Task: estimate the transition-state theory on rev-vdW-DF2//r2SCAN+rVV10 result for the reaction [C4H9S]* + MoO2Cl2 → Cl* + [C4H9S]MoO2Cl at a full inhibitor layer of butanethiol (bound by BuSH + OH* → C4H9S* + H2O; 2.7 per nm²) on amorphous TiO2 with 4.1 OH per nm² (1.46 nm² cell, gas at 10 Pa) (remark: not checked against measurements; in the adsorbed product the ligand only bridges to the surface; one patch of a glass that a learned potential made; with estimated vibrations).
Answer: Arrhenius activation energy of desorption of the gaseous product (400 °C) 1.21 eV and log10 of the rate constant of desorption of the gaseous product in s⁻¹ (400 °C) 10.5

Task: estimate the B2GP-PLYP-D3(BJ)//ωB97X-D3(BJ) result for the gas-phase dissociative ionization e⁻ + RuCpH(CO) → RuCpH + CO⁺ + 2 e⁻ (remark: not checked against measurements).
Answer: thermochemical threshold energy at 0 K 16.36 eV

Q: What does r2SCAN on r2SCAN+rVV10 geometries give for a surface N atom (bonded to 2 H and Al, and to Al of the adsorbate; accepting an H bond from N, donating 2 H bonds to N; 0.1 Å above the adsorbate-free surface's top heavy atom) beside intact adsorbed AlMe3 on AlN(0001) surface with 3/4 of the topmost Al atoms terminated by NH2 and the remaining 1/4 by NH3 (coverage 1.00 × 10¹⁴ cm⁻²) (remark: the slab has an unscreened polarization field)?
A: The Bader charge of N (ground state) is -1.75 e and the Bader charge of N (with the core hole, counting its charge) is -1.51 e.

Task: estimate the LAK on r2SCAN geometries result for a Ga atom (bonded to 4 O at 1.81 to 1.95 Å) in non-crystalline Ga-Zn oxide of metal composition Ga:Zn = 1:1 (pristine, quenched model 2) (remark: such values missed their lab check; a learned potential made the glass; the sign means little, as η is near 1).
Answer: quadrupole coupling C_Q of ⁷¹Ga -16.3 MHz

Task: estimate the DFT (r2SCAN) result for Cl-decorated O vacancy near the interface of amorphous Al2O3 on amorphous InGaZnO4 (at a depth of 1.2 Å in amorphous Al2O3 from interface 1) (remark: one site in one model; includes a wider rearrangement of the stack; a lower structure may be missing; not checked against measurements).
Answer: binding energy (positive if bound) relative to a free Cl atom (Fermi level at the VBM of amorphous InGaZnO4) 0.83 eV, binding energy (positive if bound) relative to a free Cl atom (Fermi level at mid-gap of amorphous InGaZnO4) 1.59 eV and binding energy (positive if bound) relative to a free Cl atom (Fermi level at the CBM of amorphous InGaZnO4) 2.35 eV

Q: What does ωB97M-V/SMD//B3LYP-D4 give for the first intermediate in the aqueous cleavage of the Sc-O bond of Sc(OH)2(H2O)-OSc(OH)2(H2O) (a cluster model of Sc2O3) by H2O2 (keeping its O-O bond) (3 further explicit waters, etchant at 1 mol/L, a path on which the metal first binds the new group; at this point: with the bond whole and a new group other than water on the metal)?
A: The Sc-O Wiberg bond order (bond to the leaving group) is 0.39, the intrinsic atomic orbital charge on the central Sc is 1.35 e and the intrinsic atomic orbital charge on the leaving O is -0.84 e.

Q: What does r2SCAN+rVV10 give for the band of the C-H stretch of CH bonded to two C and Ru (4 modes per cell) at the reacting site after the step O-H* + Ru(EtCp)(dmpd) → O-Ru(EtCp)* + Hdmpd (dmpd = 2,4-dimethylpentadienyl) on α-cristobalite SiO2(101) with 4.9 single silanols per nm² (1.6 nm² cell) (remark: such values missed their lab check in r2SCAN+rVV10; the product may have lower forms)?
A: The harmonic wavenumber (intensity-weighted mean) is 3201 cm-1, the anharmonic wavenumber (Morse estimate) is 3074 cm-1 and the harmonic wavenumber with D in place of H is 2369 cm-1.

Task: estimate the r2SCAN+rVV10 result for a rutile cell of 8 TiO2 formula units with 2 Ti replaced with Ga and 1 O atom removed (pseudomorphic (110) film on RuO2, lowest-energy arrangement identified, space group P1, parent rutile axes, a ≤ b) (remark: not checked against measurements; for one orientation of the dopants; undoped rutile TiO2 comes out much too soft; includes local shifts around the defects).
Answer: mean polar displacement of Ti along a 0.097 Å, mean polar displacement of Ti along b 0.064 Å and mean polar displacement of Ti along c 0.079 Å

Task: estimate the r2SCAN+rVV10 result for bis(ethylcyclopentadienyl)ruthenium adsorbed on amorphous WO3 with 4.1 OH per nm² (a model of tungsten's native oxide) (1.46 nm² cell) (remark: one patch of a glass that a learned potential made).
Answer: change in the cell's dipole moment on adsorption (positive if its positive end points outward) 0.42 e Å, zero-point correction to the adsorption energy 0.04 eV and harmonic entropy of adsorption (250 °C, 1 bar) -190 J/(mol K)

Q: What does HSE06 on r2SCAN geometries give for an O atom (bonded to 2 In and 2 Zn; 3.96 Å from the defect) at interstitial H (charge +1; as a hydroxyl; nearest metals Zn at 2.2 Å, Zn at 2.4 Å, Zn at 2.5 Å, Ga at 2.5 Å and In at 2.7 Å) in amorphous In-Ga-Zn oxide (In:Ga:Zn = 1:1:2) (remark: such values missed their lab check; a learned potential made the glass)?
A: The quadrupole coupling C_Q of ¹⁷O is -2.97 MHz.

Q: What does LAK on r2SCAN geometries give for 4H-SiC (P63mc) doped with germanium to 1.0×10²¹ cm⁻³ (2.08% of the carbon sites) (neutral dopant in a periodic supercell, quasi-cubic site with 4 Si neighbors, undoped r2SCAN lattice parameters, 3m site symmetry, without SOC) (remark: not checked against measurements; another form is close in energy, and other methods may prefer it; other states lie between the host-like edges)?
A: The calculated gap between the doped cell's filled and empty bands (at the sampled k-points) is 2.540 eV.

Q: What does transition-state theory on optB88-vdW//r2SCAN+rVV10 give for MoCl5 adsorbed on a full inhibitor layer of benzenethiol (bound by PhSH → C6H5S* + ½ H2; 2.8 per nm²), less one molecule per cell, on clean TiN (100) facet (supercell area 1.78 nm², p_gas = 10 Pa) (remark: not checked against measurements; the inhibitors move aside, over an unknown barrier; with estimated vibrations)?
A: The log10 of the equilibrium fractional coverage by the intact molecule, ignoring reactions (400 °C) is 0.0.

Q: What does hybrid DFT (HSE06) give for In on Si's site in Si2ON2 in Cmc21 (remark: a lower state may be missing; not checked against measurements)?
A: The emission width at 300 K (electron capture at charge 0) is 0.77 eV.

Q: What does DFT (r2SCAN) give for Si segregant at the coincidence interface between Ir(111) and β-Si3N4(0001) (substitutional at the Ir site under greatest compression, 1.60 nm² per solute, 25:3 supercell matching, rotation 30°, in-plane strain in Si3N4 of 3.2% and 3.2%) (remark: not checked against measurements; an idealized interface, with no sites tried inside the Si3N4)?
A: The segregation energy from a substitutional site in bulk Ir (negative if bound) is -0.55 eV.

Q: What does transition-state theory on rev-vdW-DF2//r2SCAN+rVV10 give for W(CO)6 adsorbed on a full inhibitor layer of (dimethylamino)trimethylsilane (bound by SiMe3(NMe2) + H* → SiC3H9* + C2H7N; 2.7 per nm²), less one molecule per cell, on amorphous Al2O3 surface bearing 7.2 OH groups per nm² (supercell area 1.11 nm², p_gas = 10 Pa) (remark: not checked against measurements; one patch of a glass that a learned potential made; the slab has a lower form; with estimated vibrations)?
A: The log10 of the equilibrium fractional coverage by the intact molecule, ignoring reactions (250 °C) is -8.7.

Task: estimate the transition-state theory on CCSD(T)//PBE0-D3(BJ) with Lindemann falloff result for the gas-phase reaction SiH3OCH(CH2N(CH3)2)(CH3) → CH3N(CH3)CH2C(CH3)O + SiH4 (remark: the same calculation in ωB97M-V missed its lab check on main-group rates).
Answer: log10 of the rate constant in s⁻¹ (300 °C, in 100 Pa of N2) -11.1

Q: What does PBE0-D3(BJ)//ωB97X-D3(BJ) give for the gas-phase reaction Hf(CH3)2Cp2 + SiF(OSiH3)3 → Hf(CH3)Cp2F + Si(CH3)(OSiH3)3 (second reactant: a molecular model of a fluoride; surface modeled: silica) (remark: not checked against measurements)?
A: The reaction enthalpy at 298 K is -74.8 kJ/mol.

Q: What does binary-encounter-Bethe (BEB) theory on Hartree-Fock orbitals with an ωB97M-V threshold give for gaseous Te(SiH3) (name: (silyl)tellurium) (remark: not checked against measurements)?
A: The peak total electron-impact ionization cross section is 9.86 Å² and the electron energy at the peak of the ionization cross section is 54 eV.

Task: estimate the RPBE on rescaled r2SCAN geometries result for a free-standing (100) nanofilm (thickness 1.46 nm) of PtAl in P213 (12 atomic planes, Al/Pt-terminated top and bottom, each cut 0.92 Å above the next Al/Pt plane, 300 K, J ∥ higher-σ in-plane <100> axis) (remark: not checked against measurements).
Answer: ballistic conductance per width (Fermi level shifted by -0.2 eV) 5.19 G₀/nm, ballistic conductance per width (Fermi level shifted by -0.1 eV) 5.62 G₀/nm, ballistic conductance per width (Fermi level shifted by +0.1 eV) 5.62 G₀/nm and ballistic conductance per width (Fermi level shifted by +0.2 eV) 6.45 G₀/nm

Q: What does r2SCAN-D4//ωB97X-D3(BJ) give for the gas-phase dissociative ionization e⁻ + AgCl(CNMe) → Ag(CNMe) + Cl⁺ + 2 e⁻ (CNMe: methyl isocyanide) (remark: not checked against measurements)?
A: The thermochemical threshold energy at 0 K is 17.62 eV.

Q: What does hybrid DFT (HSE06) give for a N atom occupying an O lattice site in zirconium dioxide in Pca21 (lattice site of multiplicity 4 and Wyckoff letter a, bonded to 3 Zr and 1 O, bond lengths averaging 2.23 Å) (remark: a further charge may be stable; the carriers may be the host's own; a charge may not be stable; not checked against measurements)?
A: The highest stable charge is 5 e.

Q: What does DFT (PBEsol) give for ZrO2 in the tetragonal P42/nmc structure with Al replacing 6.25% of the cations, charge-balanced by vacancies on 1.56% of the O sites (epitaxially strained to the (111) plane of the polar phase at -1% biaxial strain, in its own lowest-energy orientation, single Zr30Al2O63 SQS) (remark: not checked against measurements)?
A: The mean optical permittivity is 5.41.

Q: What does harmonic transition-state theory on optB88-vdW//rev-vdW-DF2 give for the reaction ZrI4* → ZrI3* + I* on Si-terminated ZrSi2(021) (axes c < a < b) (remark: the same calculation in rev-vdW-DF2 missed its lab check on barriers)?
A: The log10 of the forward rate constant in s⁻¹ (200 °C) is 11.3, the log10 of the forward rate constant in s⁻¹ (300 °C) is 11.5, the log10 of the forward rate constant in s⁻¹ (400 °C) is 11.6, the log10 of the backward rate constant in s⁻¹ (300 °C, per site at unit coverages) is 4.6 and the log10 of the reaction probability per collision from the gas (300 °C) is 0.0.

Task: estimate the transition-state theory on ωB97M-V//r2SCAN+rVV10 result for the reaction Si-H* + BCl3 → Si-Cl* + BHCl2 on Si(100)-(2×1), with one H on each dimer atom (1.18 nm² cell, gas at 10 Pa) (remark: r2SCAN+rVV10 missed its lab check on sticking probabilities).
Answer: Arrhenius activation energy of the reaction from the adsorbed state (250 °C) 0.70 eV, log10 of the rate constant of the reaction from the adsorbed state in s⁻¹ (250 °C) 4.9, log10 of the reverse rate constant in s⁻¹ (250 °C) 4.5 and log10 of the reaction probability per collision (250 °C) -8.4

Task: estimate the DFT (r2SCAN) result for an O atom (bonded to 3 Ga; 2.55 Å from the defect) at interstitial H (charge -1; as H on metal; nearest metals In at 1.8 Å, Ga at 2.1 Å, Ga at 2.6 Å, Ga at 2.8 Å and Ga at 2.8 Å) in InGaZnO4 quenched into the amorphous state at 3 K ps⁻¹ (remark: such values missed their lab check; a learned potential made the glass; usually not the lowest form at this charge; includes a lasting rearrangement of the glass).
Answer: quadrupole coupling C_Q of ¹⁷O 5.54 MHz and field-gradient asymmetry η 0.44

Task: estimate the ωB97M(2)//PBE0-D3(BJ) result for the gas-phase reaction Ge(NEtMe)4 → GeH(NEtMe)3 + MeN=CHMe (remark: not checked against measurements).
Answer: reaction enthalpy at 298 K 103.1 kJ/mol

Task: estimate the r2SCAN+rVV10 result for the reaction N-H* + Hf(NMe2)4 → N-Hf(NMe2)3* + HNMe2 (Hf(NMe2)4 = tetrakis(dimethylamido)hafnium) at a full inhibitor layer of dichlorodimethylsilane (bound by SiMe2Cl2 + H* → SiC2H6Cl* + HCl; 2.6 per nm²) on amorphous Si3N4 with 4.3 NH2 and 4.3 NH per 100 Å² of surface (supercell area of 1.16 nm²) (remark: one patch of a glass that a learned potential made; the slab has a lower form).
Answer: reacting H-N distance at the transition state (shorter of two) 1.04 Å, reacting H-N distance at the transition state (longer of two) 2.03 Å, reacting Hf-N distance at the transition state (shorter of two) 2.25 Å and reacting Hf-N distance at the transition state (longer of two) 3.02 Å

Task: estimate the RPBE on r2SCAN geometries result for Zn in solid solution in tantalum disilicide in P6222 (rich limits from the elemental reference phases or the onset of spontaneous vacancy formation, neglecting secondary compound phases) (remark: not checked against measurements).
Answer: equilibrium activation energy of diffusion as an interstitial, from its most stable site (Ta-rich) 4.71 eV and equilibrium activation energy of diffusion as an interstitial, from its most stable site (Si-rich) 4.04 eV

Q: What does HISS give for chlorine substituting for oxygen in amorphous indium gallium zinc oxide (In:Ga:Zn = 1:4:1) (O site, pre-defect bonds to Ga of 1.83/1.92/2.15 Å, E_F = E_C, vs. ½Cl2 and ½O2) (remark: a learned potential made the glass; not checked against measurements; one site in one model)?
A: The formation energy (charge +1) is 2.90 eV.

Task: estimate the DFT (r2SCAN) result for a Zn atom (neighbours O at 1.97, 2.02, 2.02 and 2.05 Å; H at 1.78 Å; nearest metal Zn at 2.76 Å; 1.78 Å from the defect) at interstitial H (charge 0; as H on metal; nearest metals Zn at 1.8 Å, Zn at 1.9 Å, In at 2.1 Å, Zn at 2.1 Å and In at 3.2 Å) in non-crystalline In–Ga–Zn oxide with [In]:[Ga]:[Zn] = 5:1:6 (remark: a learned potential made the glass; the structure isn't a minimum in HSE06; the isotropic part lacks core polarization; this form is never the stable one in HSE06).
Answer: isotropic ⁶⁷Zn hyperfine coupling -26.6 MHz, principal ⁶⁷Zn hyperfine value (smallest in size) -12.7 MHz, principal ⁶⁷Zn hyperfine value (middle in size) -30.4 MHz and principal ⁶⁷Zn hyperfine value (largest in size) -36.5 MHz

Task: estimate the r2SCAN ΔSCF result for a pair made of a C atom occupying an O lattice site and a C atom occupying an O lattice site in monoclinic hafnia in P21/c (charge +2, on the O site with 3 Hf at 2.04 to 2.14 Å, atom: C with 1 C at 1.25 Å and 3 Hf at 2.34 to 2.76 Å, part of the defect) (remark: such values missed their lab check).
Answer: core-level C 1s binding-energy shift (relative to interstitial C at charge +4) -7.77 eV, initial-state part of the C 1s shift (relative to interstitial C at charge +4) -6.84 eV and final-state (screening) part of the C 1s shift (relative to interstitial C at charge +4) -0.93 eV

Task: estimate the rev-vdW-DF2 on r2SCAN+rVV10 geometries result for the reaction Si-O + H2O → Si-OH + H-O of one molecule with one Si-O bond in amorphous CaMgSi2O6 (at one 1.62 Å bond picked as typical, with the attacked Si bonded to 4 O, and the leaving O to 1 Si and 2 Ca at angles of 94° and 108° to the bond) (remark: barely checked against measurements; a learned potential made the glass; other bonds change too; probably about 0.2 eV too low, to judge by coupled cluster on molecules; the search is unsure in glasses with a metal; the highest of 2 saddles; includes the molecule's move from another atom, where it may react more easily; a higher saddle may lie on the way).
Answer: activation barrier (from the molecule's lowest state beside the bond) 0.94 eV